Calculated properties

r²SCAN+rVV10 predicts that the ligand transfer F* + CF3COOH → CF3COO* + HF, which hands CF3COO to a top Si atom (originally bonded to 3 O and 1 F) on crystalline SiO2 in the α-cristobalite form, (101) face, with 4.9 F atoms/nm² (1.63 nm² surface cell) has a length of the new O-Si bond in the product of 1.66 Å.